Formula	Symmetry	Method	Volume [Å³/atom]
Sr5InAl5	P-6m2	r2SCAN	29.3